Li7W5O16 (space group P1)
functional: r²SCAN+U+rVV10
theoretical E_g^dir: 1.67 eV

GaAsF₆ (space group R3̄, #148)
functional: r²SCAN+rVV10
net magnetization: 0.00 μB per atom